DFT results

AlNb2C MAX phase (P6_3/mmc, #194), selenium dopant on a carbon site, 1 of 8 replaced | r²SCAN | substitutional energy: 3.78 eV
MoP2 (Cmc2_1, #36), platinum dopant on a molybdenum site, 1 of 12 replaced | HSE | substitutional energy: 2.33 eV
NiBa3O4 (R-3c, #167), cesium dopant on a barium site, 1 of 12 replaced | GGA-PBEsol | substitutional energy: 3.12 eV
TaWS2Se2 (R3m), Cl substituting for Se (next to 3 W), 1 in 8 | r²SCAN (remark: doubtful: it includes the strain energy of another functional's geometry) | substitutional energy: 0.64 eV
Ir5Sc6Mg (C2/m, #12), manganese dopant on an iridium site (site 1 of 3), 1 of 10 replaced | HSE | substitutional energy: 4.43 eV
Bi2Ca2O7 (Imma, #74), arsenic dopant on a bismuth site (site 1 of 2), 1 of 8 replaced | MACE-MPA-0 (machine-learned potential) | substitutional energy: -1.21 eV
stannite-type ZnCu2GeSe4, palladium dopant on a copper site, 1 of 8 replaced | r²SCAN | substitutional energy: 0.80 eV
WBi2O6 (P4_2/mnm, #136), nitrogen dopant on an oxygen site (2-fold site), 1 of 24 replaced | r²SCAN | substitutional energy: 4.32 eV
Hg3MgSe2Te2 (Pmm2, #25), copper dopant on a mercury site (next to 2 Se and 2 Te), 1 of 12 replaced | MACE-MPA-0 (machine-learned potential) | substitutional energy: 0.09 eV
Pt2Si (P31m), Cr substituting for Si (site 1 of 2), 1 in 9 | optB88-vdW (remark: doubtful: it includes the strain energy of another functional's geometry) | substitutional energy: 2.21 eV
Sn6Ru4Y (I-42m, #121), silicon dopant on a tin site (site 1 of 2), 1 of 18 replaced | HSE | substitutional energy: -0.23 eV
Al3Pt2 (P-3m1, #164), tungsten dopant on an aluminum site (11-fold site), 1 of 27 replaced | GGA-PBEsol | substitutional energy: 3.39 eV